DFT results

1. Cu4PtIr3 in C2/m, Cu-site Mn (next to 6 Cu and 6 Ir), 1 in 16: r2SCAN meta-GGA ΔE_sub -1.3 eV